First-principles data

At the HSE06 level, the Ge–vacancy complex (Ge<sub>Al</sub>–V<sub>O</sub>) in sapphire (Al<sub>2</sub>O<sub>3</sub>) (total magnetization (μB): 0 for q = +3, 1 for q = +2, metastable minimum for q = +3) (remark: one charge is never the lowest (negative U); the pair isn't bound at some charges; such values missed their lab check) shows a relaxation energy (charge +3, from the geometry of charge +2) of 1.68 eV, a Huang Rhys factor (charge +3, from the geometry of charge +2) of 38, an effective phonon energy (charge +3, along the +3/+2 configuration coordinate) of 38 meV, a relaxation energy (charge +2, from the geometry of charge +3) of 1.75 eV, a Huang Rhys factor (charge +2, from the geometry of charge +3) of 39 and an effective phonon energy (charge +2, along the +3/+2 configuration coordinate) of 38 meV.